First-principles data

rev-vdW-DF2 gives an ordered monolayer of the carboxylic acid C19H38O2 (R-COOH → RCOO* + ½ H2, R = octadecyl) on bare Ta(110) (5.21 molecules per nm², 2 per cell) (remark: not checked against measurements) a work function of the surface without the monolayer of 5.04 eV.

RPBE//rev-vdW-DF2 predicts that the reaction RhH(PF3)3* → Rh(PF3)3* + H* on Rh(111) has an activation energy (Ea) relative to the adsorbed reactant state of 0.00 eV.

r2SCAN predicts that a substitutional C impurity at the N site complexed with an O interstitial defect (C_N–O_i) in beta-silicon nitride (charge +2, C1 symmetry, atom: the defect's O, with 1 C and 2 Si as neighbours) has a largest eigenvalue of the on-site force-constant matrix (all other atoms held fixed) of 39.2 eV/Å², a second-largest eigenvalue of the single-atom Hessian (all other atoms frozen) of 18.8 eV/Å² and a self-force constant along the softest principal axis with the rest of the lattice frozen of 9.60 eV/Å².

DD-r2SCAN gives a substitutional Cd impurity at the Al site (CdAl) in α-aluminium oxide (space group R-3c, no. 167) (lowest-energy configuration for each charge state) (remark: not checked against measurements) a relaxation volume for q = -1, EF at the VBM of 12.1 Å^3, a relaxation volume of the defect with charge -1, electron chemical potential at the CBM of 4.1 Å^3, a dΔE_f/dε for (001) in-plane biaxial strain (positive in tension), q = -1, εF = 0 at the VBM of -474 meV/% and a dE_f/dε (uniaxial stress ∥ [100], tensile ε > 0, q = -1, EF = E_VBM) of -167 meV/%.

HSE06 gives a substitutional C impurity at the O site (CO) in A-type lanthanum(III) oxide (lowest-energy configuration for each charge state) (remark: the supercell may bias an open shell's anisotropy; not checked against measurements) a change in defect formation energy at -1.5% volumetric strain under hydrostatic deformation, charge state 0 of 86 meV, a change in defect formation energy at +1.5% volumetric strain under hydrostatic deformation, charge state 0 of -84 meV, a ΔE_form (-2% biaxial strain, (001) plane, q = 0) of 99 meV, a ΔE_form (+2% biaxial strain, (001) plane, q = 0) of -104 meV, a change in defect formation energy at -1% strain under uniaxial stress along [100] for charge state 0, most favorable orientation of 2 meV and a change in defect formation energy at +1% strain under uniaxial stress along [100] for charge state 0, most favorable orientation of -20 meV.

optB88-vdW//r2SCAN+rVV10 predicts that the reaction [C4H4N]* + Hf(NMe2)4 → NMe2* + [C4H4N]Hf(NMe2)3 (Hf(NMe2)4 = tetrakis(dimethylamido)hafnium) at a full inhibitor layer of pyrrole (bound by pyrrole + OH* → C4H4N* + H2O; 3.3 per nm²) on amorphous HfO2 with 6.7 OH/nm² (supercell area of 1.19 nm²) (remark: not checked against measurements; one patch of a glass that a learned potential made; other bonds change too) has a reaction energy from the separated reactants to the separated products of 0.14 eV.

transition-state theory on rev-vdW-DF2//r2SCAN+rVV10 predicts that the reaction NMe2* → MeN=CH2* + H* (ligand's decomposition on a metal; following HNMe2 → NMe2* + H) on bare Ir(111) (1.02 nm² cell) has a common logarithm of the reaction rate constant over the barrier (s⁻¹) at T = 100 °C of 8.2, a common logarithm of the reaction rate constant over the barrier (s⁻¹) at T = 200 °C of 9.2, a common logarithm of the reaction rate constant over the barrier (s⁻¹) at T = 300 °C of 9.8 and a common logarithm of the reaction rate constant over the barrier (s⁻¹) at T = 400 °C of 10.2.

r2SCAN+rVV10//rev-vdW-DF2 gives the surface reaction NH3(ads) + F(ads) → NH2(ads) + HF(ads) on the Si-terminated (011) surface of MnP-type RhSi (lattice parameters b < a < c) (remark: not checked against measurements) a reaction energy for separately adsorbed reactants and products of 1.71 eV.

HSE06 predicts that orthorhombic Cd7Sc (space group Cmcm, no. 63) (r²SCAN geometry, a < c < b setting) has a ballistic-limit conductance per cross-sectional area, current crossing the (001) plane of 0.424 ×10¹⁵ S/m², a ballistic-limit conductance per cross-sectional area, current crossing the (100) plane of 0.413 ×10¹⁵ S/m², a ballistic-limit conductance per cross-sectional area, current crossing the (010) plane of 0.433 ×10¹⁵ S/m², a ballistic-limit conductance per cross-sectional area, current crossing the (110) plane of 0.426 ×10¹⁵ S/m², a ballistic-limit conductance per cross-sectional area, current crossing the (101) plane of 0.420 ×10¹⁵ S/m² and a ballistic-limit conductance per cross-sectional area, current crossing the (011) plane of 0.450 ×10¹⁵ S/m².

ωB97M-V//r2SCAN+rVV10 predicts that the etch step *Ti + *OH + HF(g) → *Ti-F + H2O(g) (HF turning OH into H2O, with its F going to Ti; once the site has reacted with 1 HF) on pristine tetragonal SrTiO3(001) with TiO2 termination (cell area 1.21 nm²) (remark: not checked against measurements) has an adsorption energy before reaction (negative if bound) of -0.94 eV, a reaction energy from the separated reactants to the separated products of -0.51 eV, an energy of the adsorbed products relative to the separated reactants, before desorption of -1.06 eV and a reaction energy of the product desorption step of 0.54 eV.

ωB97X-D3(BJ) predicts that gaseous MnOCl⁻ (sextet, anion of: chlorooxomanganese) has a net atomic charge of manganese in the Hirshfeld scheme of 0.15 e, a net atomic charge of oxygen in the Hirshfeld scheme of -0.67 e, a net atomic charge of chlorine in the Hirshfeld scheme of -0.47 e, a spin population (Hirshfeld) of the manganese atom of 4.66, a spin population (Hirshfeld) of the oxygen atom of 0.24 and a spin population (Hirshfeld) of the chlorine atom of 0.10.

r2SCAN+rVV10 predicts that Si2H6 adsorbed on (110) face of silicon in which every outermost atom carries one hydrogen atom (supercell area of 1.25 nm²) has a difference in cell dipole moment, after minus before adsorption (positive if its positive end points outward) of 0.00 e Å, an adsorption-energy ZPE correction of 0.02 eV and a molar entropy of adsorption (harmonic) at 250 °C and 1 bar of -125 J/(mol K).

r2SCAN predicts that a substitutional Mo impurity at the Si site (MoSi) in 4H-silicon carbide (space group P63mc, no. 186) (4H, Si(k) site, neutral charge state, 2 unpaired electrons) has a Mo–C distance to the 3 nearest C neighbors of 2.03 angstrom, a k_stretch(Mo–C) for the 3 nearest C atoms of 12.7 eV/Å², a Mo–C distance (4th nearest C atom) of 2.07 angstrom and a spring constant along the line from molybdenum to the 4th closest carbon atom of 10.3 eV/Å².

r2SCAN predicts that an O atom (bonded to 3 In and 1 Ga; 3.78 Å from the defect) at an O vacancy (charge 0; the missing O was bonded to 3 In and 1 Zn; nearest metals Zn at 1.8 Å, In at 1.9 Å, In at 2.1 Å, In at 2.2 Å and In at 3.6 Å) in amorphous oxide with a metal composition of In:Ga:Zn = 2:1:1 (remark: not checked against measurements; a learned potential made the glass; includes a lasting rearrangement of the glass; with the core hole its sign may differ) has a ΔEB(O 1s, initial state) with respect to the pristine-film O average of 0.35 eV and a defect-induced initial-state shift in the O 1s binding energy of the same atom of -0.15 eV.

LAK on r2SCAN geometries predicts that an O atom (neighbours In at 2.14 Å (which has 4 O), In at 2.17 Å (6 O), In at 2.37 Å (6 O), In at 2.38 Å (7 O); 2.74 Å from the defect) at an O vacancy holding one H (charge +1; as H on metal; the missing O was bonded to 2 In and 2 Zn; nearest metals Zn at 1.8 Å, Zn at 1.9 Å, In at 2.0 Å, In at 2.6 Å and In at 3.7 Å) in amorphous oxide with a metal composition of In:Ga:Zn = 4:2:3 (remark: such values missed their lab check; a learned potential made the glass) has an oxygen-17 quadrupolar coupling C_Q of 2.11 MHz and a quadrupolar asymmetry of 0.67.

r2SCAN gives N on O's site next to N on O's site in InGaZnO4 (space group P2/m) (Ga and Zn ordered in rows, charge -1, C1 symmetry, local vibrational mode: the 2nd highest of 2) (remark: its lab check passed, but had no case like this; may lie within the host's longitudinal optical band) a harmonic vibrational wavenumber of 709 cm^-1.

ωB97X-D3(BJ) predicts that gaseous ZnH(CH3) has an electric dipole magnitude of 0.52 D.

LAK on r2SCAN geometries predicts that an In atom (bonded to 5 O; 3.00 Å from the defect) at interstitial H (charge -1; as H on metal; nearest metals In at 1.8 Å, Zn at 1.8 Å, In at 3.0 Å, Zn at 3.1 Å and Zn at 3.2 Å) in amorphous oxide with a metal composition of In:Ga:Zn = 2:1:2 (remark: such values missed their lab check, which had only other elements; a learned potential made the glass; usually not the lowest form at this charge) has a ¹¹⁵In nuclear quadrupole coupling constant (C_Q) of -179 MHz.

RPBE on rescaled rev-vdW-DF2 geometries predicts that the RuAl(100) slab with one Cu atom substituted at the Ru site 1.3 Å below its Al-terminated surface (remark: the same calculation in rev-vdW-DF2 missed its lab check on pure metals) has a substitution energy of Cu for Ru relative to bulk Cu and bulk Ru of 0.77 eV and a segregation energy E_seg with respect to the same type of site at a depth of 4.3 Å (negative if this site is favoured) of 0.57 eV.

a collision-limit estimate on ωB97M(2)//PBE0-D3(BJ) predicts that the gas-phase reaction Si(CH2Ph)Cl3 → SiCl3 + CH2Ph (remark: not checked against measurements) has an upper-limit estimate of log10(k∞ / s⁻¹) at T = 200 °C of -18.6, an upper-limit estimate of log10(k∞ / s⁻¹) at T = 300 °C of -11.9 and an upper-limit estimate of log10(k∞ / s⁻¹) at T = 400 °C of -7.1.

PBEsol gives Sb substituting for Si at the Σ11 (113)[1-10] symmetric tilt grain boundary in fluorite NiSi2 (one solute atom per 0.72 nm²) (remark: not checked against measurements) a Rice-Wang ΔW_sep per solute, most favorable free-surface site on either side of the fracture (< 0 embrittling) of -0.88 eV.

harmonic transition-state theory on RPBE//rev-vdW-DF2 predicts that the dissociation step Mo(HCl)(NH2)Cl(ad) → Mo(NH2)Cl(ad) + HCl(ad) on β-Mo2N(001) with mixed Mo/N termination (remark: the program warned about an electronic state; only an estimate, as no saddle converged) has a log10 of the reverse rate coefficient in s⁻¹ per surface site at 300 °C, for unit coverages of the reacting species of 12.2.

binary-encounter-Bethe (BEB) theory on Hartree-Fock orbitals with an ωB97M-V threshold predicts that gaseous GeHMeCl2 (name: dichloro(methyl)germane) (remark: not checked against measurements) has a total ionization cross section at an incident electron energy of 12 eV of 0.113 Å², a total ionization cross section at an incident electron energy of 15 eV of 1.32 Å², a total ionization cross section at an incident electron energy of 20 eV of 4.34 Å², a total ionization cross section at an incident electron energy of 30 eV of 8.51 Å², a total ionization cross section at an incident electron energy of 50 eV of 11.8 Å² and a total ionization cross section at an incident electron energy of 70 eV of 12.3 Å².

HSE06 ΔSCF on r2SCAN geometries predicts that a substitutional N impurity at the O site complexed with a native Zn interstitial (N_O–Zn_i) in zinc(II) oxide (ZnO) (charge +1, atom: N with 5 Zn at 1.94 to 2.03 Å, part of the defect) (remark: such values missed their lab check) has a N 1s core-level binding energy shift relative to substitutional N on the O site in charge state -1 of 1.94 eV.

RPBE//r2SCAN+rVV10 gives trimethoxy(propyl)silane adsorbed on clean Cu(111) surface (supercell area of 1.48 nm²) (remark: not checked against measurements) a ΔE_ads for the molecularly adsorbed state (negative = stable) of 0.76 eV.

r2SCAN gives cubic cobalt disilicide (CoSi2) (space group Fm-3m, no. 225) (fluorite phase, compressive loading parallel to [111], uniaxial stress condition) a separation r(Si–Si) of the neighboring atoms pulled apart most under compression to 0% strain of 2.656 angstrom, a separation r(Si–Si) of the neighboring atoms pulled apart most under compression to 0.8% strain of 2.664 angstrom, a separation r(Si–Si) of the neighboring atoms pulled apart most under compression to 2% strain of 2.676 angstrom, a separation r(Si–Si) of the neighboring atoms pulled apart most under compression to 4% strain of 2.696 angstrom and a separation r(Si–Si) of the neighboring atoms pulled apart most under compression to 6% strain of 2.716 angstrom.

a mean-field microkinetic model on rev-vdW-DF2 (worse than guessing on published processes) predicts that thermal ALD of molybdenum films on Mo(110) from MoOCl4, with SiH4 as the second reactant (doses: 10 Pa for 2 s then 100 Pa for 10 s, with 5 s purges) (remark: this model missed its lab check; saturation is unsure, as dense layers rebuild the surface; no growth of Mo, with solid SiO2 favoured; that may be false, as this functional puts deposition too far uphill) has a net Mo GPC at 100 °C of 0.00 atoms/nm².

ωB97M-V/C-PCM//B3LYP-D4 gives the aqueous HCl + Sn(OH)3(OSi(OH)3) reaction that gives Si(OH)4 + SnCl(OH)3 (purely implicit solvation in pure water, undissociated molecules at 1 M) (remark: checked against only a few measurements) a ΔG of reaction (25 °C) of -55.4 kJ mol⁻¹.

LAK on r2SCAN geometries gives an O atom (bonded to 1 In and 2 Ga at 1.83 to 2.06 Å) in amorphous In-Ga-Zn oxide (In:Ga:Zn = 2:2:1) (defect-free, quenched sample 2) (remark: such values missed their lab check; a learned potential made the glass) an oxygen-17 quadrupolar coupling C_Q of 4.55 MHz.

r2SCAN predicts that oxygen vacancy near the a-Al2O3/a-SiO2 interface (distance to interface 2 = 2.1 Å, in a-Al2O3, Al coordination number 3) (remark: one site in one model; includes a wider rearrangement of the stack; the same calculation in HSE06 missed its lab check) has an effective correlation energy U (negative for negative-U behavior), charge state 0 of 2.52 eV.

scalar-relativistic LDA gives the isolated neutral N–K diatomic system (head-on impact, CM-frame energies, lowest electronic state obtained) (remark: not checked against measurements) a distance of closest approach at 1000 eV of 0.3331 angstrom and a distance of closest approach at 3000 eV of 0.2018 angstrom.

r2SCAN+rVV10 predicts that wurtzite GaN with Sb on 4.17% of the cation sites (stress-free, one quasi-random Ga46Sb2N48 cell) has an effective coordination number of Ga of 4.0, a mean bond distance of Ga to its bonded neighbours of 1.950 angstrom, an effective coordination number of Sb of 3.1, a mean bond distance of Sb to its bonded neighbours of 2.120 angstrom, an effective coordination number of N of 3.9 and a mean bond distance of N to its bonded neighbours of 1.953 angstrom.